Formula & Space group & Case & Method & Remark & Result \\
\hline
CaAu$_{2}$GaAl & - & (100) film, ≈8 Å thick, Al → In substitution at the outermost Al sites & HSE06 & - & E$_{vac}$ − E$_{F}$ 3.99 eV \\
CdI2-type VBr2 & P-3m1 & - & HSE06+D3 & not the ground state & maximum spin magnetic moment on a single atom 2.696 μ_B \\
BaMg$_{2}$Ge$_{2}$ & - & (100) film, ≈9 Å thick, Mg → Zn substitution at the outermost Mg sites & PBEsol & - & computed bandgap 0.00 eV \\
AuAsTe & - & (010) film, ca. 8 Å thick, in the ordered crystal's own setting, outermost As sites occupied by P & LDA & - & E$_{vac}$ − E$_{F}$ 4.86 eV \\
La$_{2}$TiIr$_{4}$Ge$_{3}$ & P$\bar{4}$m2 & point defect $\mathrm{Ir_{i}}^{0}$, 30-atom supercell, referenced to the pure elements & r2SCAN+D3(BJ) & doubtful: it includes the strain energy of another functional's geometry & formation energy E$_{f}$ 2.03 eV \\
1T-ZrTe2 & P-3m1 & Ir substituting for Zr, 1 in 9 & HSE06 & - & N(E) within ~0.4 eV of E$_{F}$ 0.177 states/eV per atom \\
VIr$_{2}$ & I4$_{1}$/amd & - & PET-OMat-S (machine-learned potential) & - & lowest zone-center optical phonon frequency (negative if imaginary) 50.08 cm^-1 \\
ordered Mg$_{0.25}$Zn$_{0.75}$O & Pmc2$_{1}$ & point defect $\mathrm{N_{O}}$ (site 1 of 4), N doping level: 12.5% & PBEsol & doubtful: the moment doesn't fit the electron count, so bands are partly filled on this k-mesh & net spin magnetisation per cell 0.750 μ_B; maximum spin magnetic moment on a single atom 0.384 μ_B \\
NbW$_{2}$MoTe$_{8}$ & P3m1 & - & TM & - & N(E) within ~0.4 eV of E$_{F}$ 0.319 states/eV per atom \\
L12 TaRh$_{3}$ & - & - & HSE06 & - & N(E) within ~0.4 eV of E$_{F}$ 0.387 states/eV per atom \\
CoSn2 & I4/mcm & As substituting for Co, 1 in 8 & LDA & doubtful: it includes the strain energy of another functional's geometry & substitution energy 2.00 eV \\
NbCu$_{2}$ & P6$_{3}$/mmc & - & PET-MAD-S 1.6 (machine-learned potential) & - & enthalpy of formation 0.04 eV per atom \\
Fr$_{5}$HF$_{4}$(100) surface & I4/m & thickness t = 9.7 Å & HSE06 & - & computed bandgap 2.86 eV \\
Y$_{5}$AgCu$_{2}$ & I4/mcm & - & r2SCAN & - & lattice parameter a 7.840 Å; unit cell dimension c 12.96 Å \\
IrPd$_{3}$Ni$_{4}$Si$_{8}$ & Cm & point defect $\mathrm{V_{Ni}}^{0}$ (site 2 of 3), 32-atom host supercell & HISS & - & N(E) within ~0.4 eV of E$_{F}$ 0.223 states/eV per atom \\
HfSn$_{4}$Se$_{10}$ & P$\bar{3}$m1 & - & HSE06+D3 & - & lattice parameter a 3.797 Å; unit cell dimension c 31.75 Å \\